DFT results

Calculations on rhombohedral NaYOS (R-3m) with HSE06 yield a volume per atom of 18 Å³ per atom.